compound, symmetry, case, functional, remark, result
TiSn₄S₈Se₂, "C2/m, monoclinic", "2D sheet, 1 layer", r²SCAN+D3(BJ), -, electron affinity 5.8 eV
intermetallic FeNi₄Al, "C2/m, monoclinic", -, LDA, -, net magnetization 0.6 μB/atom
intermetallic CaLa₂Pd, -, "slab cut parallel to the (100) plane, about 11 Å thick (on the ordered crystal's own axes), with Mg for the outermost Ca", r²SCAN, -, average DOS within approximately ±0.2 eV of the Fermi level 1.010 states/eV per atom
intermetallic Zr₂Pt₂Ga, "C2/c, monoclinic", "(1 0 0) face, 17.7 Å film", r²SCAN, -, average DOS within approximately ±0.2 eV of the Fermi level 0.732 states/eV per atom
Sc2Cu2In, P4/mbm, "Ni substituting for Cu, 1 in 12", MS-PBEl, -, average DOS within approximately ±0.4 eV of the Fermi level 0.639 states/eV per atom
intermetallic Sr₂Au₃Al₆, "P-62m, hexagonal", "(10-10) face, 13.7 Å film", r²SCAN, -, average distance from each atom to its closest neighbor 2.682 Å; separation of the film's two opposite outermost atomic planes 11.48 Å; shortest interatomic contact 2.460 Å
intermetallic Fe₄Pt₄Ni₅, "P-1, triclinic", "Ga_Ni (next to 4 Fe and 8 Ni), 1 in 10", r²SCAN, doubtful: it includes the strain energy of another functional's geometry, substitution energy -0.1 eV
YIrGe (yttrium iridium germanide), "Pnma, orthorhombic", "(1 1 0) face, 7.2 Å film", r²SCAN, -, average DOS within approximately ±0.2 eV of the Fermi level 0.535 states/eV per atom
Co3Ga2Al, P4/mmm, "neutral O interstitial, 24-atom cell, from the pure elements", PBEsol, -, defect formation enthalpy ΔHf 0.2 eV
intermetallic Mg₂LaZn₂, -, "slab cut parallel to the (100) plane, about 9 Å thick (on the ordered crystal's own axes)", LDA, -, work function φ 3.5 eV
SrZrCu10, Pmmm, "neutral H interstitial, 24-atom cell, from the pure elements", vdW-DF-cx, doubtful: it includes the strain energy of another functional's geometry, defect formation enthalpy ΔHf -0.4 eV
Tl₂HgBr₄ (thallium mercury bromide), "C2/m, monoclinic", "(0 0 1) face, 14.8 Å film", PBEsol, -, electron affinity 3.7 eV
Zn₂SiF₈, "C2/m, monoclinic", "(1 0 0) face, 8.7 Å film", r²SCAN, -, E_surf 0.6 J m-2
intermetallic RuIrCo₄, "Amm2, orthorhombic", "(0 1 0) face, 7.8 Å film", LDA, -, net magnetization 1.1 μB/atom
intermetallic Pd₄Au₃Al, "I4/mmm, tetragonal", "neutral Vac_Au (next to 4 Al and 8 Pd), 32-atom cell", r²SCAN, -, average DOS within approximately ±0.4 eV of the Fermi level 0.335 states/eV per atom
Hf₃Ge₂ (hafnium germanide), "P4/mbm, tetragonal", -, optB88-vdW, -, average DOS within approximately ±0.4 eV of the Fermi level 0.672 states/eV per atom